Computed values

Task: estimate the DFT (PBEsol) result for the AuGaSe2 (101) surface (No. 84) (film 17.6 angstroms in thickness).
Answer: EA 4.07 eV

Task: estimate the SCAN+rVV10 result for the YAsS (010) surface (No. 62) (film 7.5 angstroms in thickness).
Answer: EA 4.46 eV

Task: estimate the PBEsol+D3 result for the CdSiPAs (010) surface (No. 9) (film 8.1 angstroms in thickness).
Answer: EA 4.37 eV

Q: What does r2SCAN meta-GGA give for the Li6NCl3 (11-20) surface (No. 164) (film 5.4 angstroms in thickness)?
A: The EA is 1.26 eV.

Q: What does HSE12 give for the MgHgSe2 (110) surface (No. 122) (film 6.4 angstroms in thickness)?
A: The EA is 3.70 eV.

Q: What does HISS give for the Li2S (010) surface (No. 62) (film 5.6 angstroms in thickness)?
A: The EA is 1.77 eV.

Q: What does r2SCAN meta-GGA give for the (110) surface of Pb3SnS2Se2 (P4/mmm) (6.0 Å film)?
A: The EA is 2.78 eV.

Q: What does DFT-LDA give for the Cd2OSe (100) surface (No. 36) (film 3.7 angstroms in thickness)?
A: The EA is 4.16 eV.

Q: What does HSE06 hybrid DFT give for the CaAuAs (11-20) surface (No. 186) (film 8.8 angstroms in thickness)?
A: The EA is 3.32 eV.

Task: estimate the DFT-LDA result for the (010) surface of NaSnF2Br (P21/m) (4.0 Å film).
Answer: EA 2.31 eV

Q: What does r2SCAN+D4 give for a sheet of InSbS (No. 12) (2-layer slab)?
A: The EA is 3.65 eV.

Q: What does vdW-DF give for the Ba2InO3Cl (100) surface (No. 129) (film 6.3 angstroms in thickness)?
A: The EA is 2.76 eV.

Q: What does DFT (PBEsol) give for the MgHgBeS3 (11-20) surface (No. 156) (film 3.9 angstroms in thickness)?
A: The EA is 3.47 eV.

Task: estimate the r2SCAN+D4 result for the HgZnO2 (11-20) surface (No. 166) (film 6.4 angstroms in thickness).
Answer: EA 4.17 eV

Task: estimate the HSE06 hybrid DFT result for the CsYSnCl6 (11-20) surface (No. 149) (film 14.3 angstroms in thickness).
Answer: EA 2.26 eV

Q: What does HSE06 hybrid DFT give for the Sn4GeTe5 (100) surface (No. 79) (film 14.7 angstroms in thickness)?
A: The EA is 3.64 eV.